amorphous InGaZnO4 of low density (5.53 g/cm³), O atom (bonded to 2 In and 1 Ga at 1.84 to 2.15 Å), defect-free, quenched sample 6
functional: r²SCAN
remark: such values missed their lab check; a learned potential made the glass
electric quadrupole coupling constant C_Q of the O-17 nucleus: 4.95 MHz
η_Q: 0.33